DFT (r2SCAN) predicts that In at the Σ11 (332)[1-10] symmetric tilt grain boundary of fcc Cu (solute on the Cu site 0.7 Å away from the interface plane, boundary area of 1.20 nm² per solute atom) (remark: this method missed its lab check) has an energy change on moving the solute from a substitutional site in bulk Cu to the segregation site of -0.33 eV.
DFT (r2SCAN) gives Li at the Cu(111)/TiN(111) coincidence interface with N-terminated TiN (one solute atom per 0.66 nm², with TiN strained -2.4% and -2.4% to fit a 4:3 surface-cell match at 30° rotation) (remark: not checked against measurements; an idealized interface, with no sites tried inside the TiN) an energy change on moving the solute from a substitutional site in bulk Cu to the most stable segregation site of -1.12 eV.